Simulation summary

Task: estimate the DFT (PBEsol) result for K6Fr2Te3Se (Fmm2, no. 42) (cell parameters taken from Fr2Rb6Te3Se) (remark: without LO-TO splitting).
Answer: highest zone-center phonon 115 cm⁻¹

Task: estimate the rVV10 result for PtSnVSe6 (Cm, no. 8).
Answer: lowest optical phonon at the zone centre (negative if imaginary) 52.72 cm⁻¹

Task: estimate the HSE06 hybrid DFT result for ScLaP2 (P4/mmm, no. 123).
Answer: lowest optical phonon at the zone centre (negative if imaginary) -31.91 cm⁻¹

Q: What does DFT-LDA give for Sn3Cu2La (P6/mmm, no. 191) (cell parameters taken from LaCu2Ga3) (remark: without LO-TO splitting)?
A: The highest zone-center phonon is 341 cm⁻¹.

Q: What does PET-OMAD-S (machine-learned potential) give for ZnLa2Si (Amm2, no. 38) (remark: without LO-TO splitting)?
A: The highest zone-center phonon is 234 cm⁻¹.

Task: estimate the HSE06 hybrid DFT result for SnSTe (F-43m) (remark: doubtful).
Answer: calculated band gap 0.30 eV

Task: estimate the r2SCAN-L result for PtYLiSi (F-43m, no. 216).
Answer: formation energy -0.78 eV per atom

Task: estimate the r2SCAN+SOC result for Al2ZnCuAu2Hf2 (P-4m2, no. 115).
Answer: density of states within about 0.2 eV of the Fermi level 0.318 states/eV per atom

Task: estimate the r2SCAN meta-GGA result for MgHgSe2 (Cm, no. 8) (at 4 GPa).
Answer: volume 25.9 Å³ per atom

Q: What does r2SCAN meta-GGA give for RhTa (P4/mmm, no. 123)?
A: The formation energy is -0.50 eV per atom.

Q: What does SG4 give for B2 AlPd (Pm-3m, no. 221) ((001) in-plane biaxial strain of -1.2%)?
A: The calculated band gap is 0.00 eV.

Q: What does r2SCAN meta-GGA give for RuWVTa (P4mm, no. 99) (-3% [110] uniaxial strain) (remark: without LO-TO splitting)?
A: The highest zone-center phonon is 307 cm⁻¹.

Task: estimate the GFN1-xTB (tight binding) result for AlGa2PAs2 (I-4m2) (+3% uniaxial strain along [100]).
Answer: volume 23.0 Å³ per atom

Task: estimate the HSE06 hybrid DFT result for Zr2PdAl3 (R-3m) (+3% uniaxial strain along [1-100], other dimensions held).
Answer: lowest optical phonon at the zone centre (negative if imaginary) 108.9 cm⁻¹

Q: What does r2SCAN meta-GGA give for Cu2Pt2AsPS4 (Cm, no. 8) (at 12 GPa)?
A: The lattice constant a is 15.32 Å, the lattice constant b is 3.627 Å, the lattice constant c is 5.666 Å, the density is 7.928 g/cm³, the mean distance to the nearest neighbour is 2.197 Å and the shortest distance from Cu to its first shell of neighbours is 2.164 Å.

Task: estimate the HSE06+BSE result for Mg3ZnO4 (Pm-3m) (at 20 GPa).
Answer: refractive index at 589 nm with excitons 1.821

Task: estimate the r2SCAN meta-GGA result for Hg4BeSe5 (I-4, no. 82) ((001) in-plane biaxial strain of +2%).
Answer: energy relative to the unstrained cell 3.222 meV/atom and mean in-plane stress, positive in tension 0.963 GPa

Task: estimate the SOGGA result for CaSc2Pt3 (P4/mmm).
Answer: lowest optical phonon at the zone centre (negative if imaginary) 57.89 cm⁻¹

Task: estimate the HSE06 hybrid DFT result for Al5Rh4Ru (P4/mmm, no. 123).
Answer: density of states within about 0.2 eV of the Fermi level 0.152 states/eV per atom

Task: estimate the DFT-LDA result for rock salt cadmium oxide (uniaxial ε_[001] = -2.4%, ε_⊥ = 0).
Answer: lowest optical phonon at the zone centre (negative if imaginary) 284.8 cm⁻¹

Task: estimate the DFT (PBEsol) result for IrW (P4/nmm, no. 129).
Answer: phonon-limited resistivity at 300 K 34.7 μΩ cm

Task: estimate the DFT-LDA result for IrAlLi2O4 (P2/m, no. 10) ((100) in-plane biaxial strain of +2%).
Answer: calculated smallest direct gap 1.626 eV

Q: What does HISS give for ZnNiLa2 (Amm2, no. 38) ((001) in-plane biaxial strain of +3%)?
A: The calculated band gap is 0.00 eV.

Q: What does MACE-MPA-0 (machine-learned potential) give for Al2GaInP4 (Cm, no. 8)?
A: The volume is 22.2 Å³ per atom.